a metal-ferroelectric-metal stack of (001)-oriented P4mm KNbO3 and Rh(001) electrodes at zero bias (17 cation planes thick, ending in KO, fcc Rh strained to fit the film, abrupt single-domain model, planes counted from the interface that the polarization points away from) was studied in r2SCAN+rVV10 (remark: not checked against measurements), where its out-of-plane polar offset Δz(cation–anion) at cation plane 7 equals 0.08 Å, its out-of-plane polar offset Δz(cation–anion) at cation plane 8 equals 0.13 Å, its out-of-plane polar offset Δz(cation–anion) at cation plane 9 equals 0.08 Å, its out-of-plane polar offset Δz(cation–anion) at cation plane 10 equals 0.13 Å, its out-of-plane polar offset Δz(cation–anion) at cation plane 11 equals 0.08 Å and its out-of-plane polar offset Δz(cation–anion) at cation plane 12 equals 0.13 Å.

dissociative electron capture by gaseous O2CH to give HCO + O⁻ (parent molecule: the neutral radical of the formato ligand) was studied in ωB97M-V//ωB97X-D3(BJ) (remark: not checked against measurements), where its minimum energy thermochemically required for the reaction at 0 K equals 2.80 eV.

Within LAK on r2SCAN geometries, a Zn atom (bonded to 4 O at 1.92 to 2.02 Å) in amorphous InGaZnO_x (In/Ga/Zn molar ratio 2/1/1) (defect-free, quenched sample 1) (remark: such values missed their lab check; a learned potential made the glass) is found to have a zinc-67 quadrupolar coupling C_Q of -13.2 MHz.

P42/nmc tetragonal ZrO2, Nd on 18.8% of cation sites, compensating O vacancies on 4.69% of O sites (stress-free, one quasi-random Zr26Nd6O61 cell) was studied in PBEsol (remark: not checked against measurements; the tetragonal cell is distorted, and is tetragonal only on average; nearer to cubic than to tetragonal), where its shortest lattice parameter of the pseudocubic cell equals 5.164 Å, its intermediate axis length of the pseudocubic unit cell equals 5.172 Å and its longest pseudocubic lattice constant equals 5.180 Å.

A carbon–silicon divacancy in 4H-SiC (P6_3mc, #186) (4H polytype, charge +1, spin 3/2, on the hexagonal site of C and the hexagonal site of Si, about C3v symmetry, nucleus: Si with 4 C at 1.88 to 1.89 Å, 4.61 Å from the atom with the most spin, mean of 3 alike) was studied in r2SCAN on HSE06 geometries (remark: a state with opposed spins is lower; not HSE06's ground state; the isotropic part lacks core polarization), where its ²⁹Si Fermi contact term equals -2.15 MHz and its ²⁹Si anisotropic HFCC A_aniso (A∥ = A_iso + 2A_aniso) equals -0.47 MHz.

Ca3Ti2O7 (Cmc21) was studied in PBEsol (remark: the same calculation in r2SCAN+rVV10 missed its lab check; the cell is polar, so this may be a frozen ferroelectric's response), where its εs (at 0 K) equals 69.2.

Within r2SCAN+rVV10//PBE0-D3(BJ), the gas-phase reaction CH3N(CH3)CHO → CH3N(CH3)CO + H (remark: not checked against measurements) is found to have a 298 K enthalpy of reaction of 378.6 kJ mol⁻¹.

Within r²SCAN, CuAl2 (θ phase) (211) twin boundary with Co on Cu sites (substituting on the most compressed Cu site, one solute atom per 0.74 nm²) (remark: not checked against measurements) is found to have an impurity segregation energy with respect to a substitutional lattice site in bulk CuAl2 (negative if bound) of 0.06 eV.

solid Cu(C11H19O2)(C8H18Si2) (C11H19O2 has SMILES CC(C)CC(=O)C=C([O-])C(C)(C)C, C8H18Si2 has SMILES C[Si](C)(C)C#C[Si](C)(C)C) (molecular crystal, space group P21/c, 4 formula units per primitive cell) was studied in PBE0-D4//rev-vdW-DF2 (remark: the same calculation in rev-vdW-DF2 missed its lab check on differences between like compounds; melting and decomposition are ignored; this method overstates metal-organics' vapor pressures, on average over tenfold; a very soft mode may overstate the entropy and pressure), where its log10 vapour pressure (Pa) at 25 °C equals -0.8, its log10 vapour pressure (Pa) at 75 °C equals 2.3, its log10 vapour pressure (Pa) at 125 °C equals 4.6, its log10 vapour pressure (Pa) at 175 °C equals 6.3 and its T_sub(P_vap = 1 Torr) equals 345 K.

A surface Zn atom (bonded to 2 O, and to C of the adsorbate; 1.4 Å below the adsorbate-free surface's top heavy atom) beside the adsorbed product of the step AlMe2* → AlMe* + Me* (earlier: AlMe3 monomer dissociates at its bond to Me) on clean amorphous InGaZnO4 surface (coverage 0.86 per nm²) was studied in r2SCAN on r2SCAN+rVV10 geometries (remark: one small patch, and a learned potential made the glass; the product may have lower forms), where its Q_Bader of Zn (ground state) equals 1.15 e and its QTAIM charge of Zn in the presence of the core hole, including the hole's charge equals 1.72 e.

polar orthorhombic (Pca21) ZrO2 with Gd on 6.25% of the cation sites and compensating vacancies on 1.56% of the O sites (clamped to the polar phase's (001) plane at 0% biaxial strain, in its own lowest orientation, one quasi-random Zr30Gd2O63 cell) was studied in r2SCAN+rVV10 (remark: not checked against measurements), where its total energy difference with respect to the Pca2_1 ferroelectric film equals 0.0 meV per formula unit.

Within r2SCAN ΔSCF on r2SCAN+rVV10 geometries, a surface Pt atom (bonded to 9 Pt, and to Ru of the adsorbate; 0.1 Å above the adsorbate-free surface's top heavy atom) beside the adsorbed product of the step RuO4 → RuO3* + O* on clean (111) surface of platinum (coverage 0.94 per nm²) (remark: its lab check passed, but had no case like this; the program warned about the relaxation's electronic state; the product may have lower forms) is found to have a Pt 4f7/2 core-level binding energy relative to EF (calibrated against one experimental peak) of 71.18 eV, an EB(Pt 4f7/2) − EB(substrate Pt 4f7/2) of 0.12 eV, an initial-state part of BE(Pt 4f7/2) − BE(substrate Pt 4f7/2) of -0.06 eV and a final-state contribution to the Pt 4f7/2 core-level shift relative to the substrate peak of 0.18 eV.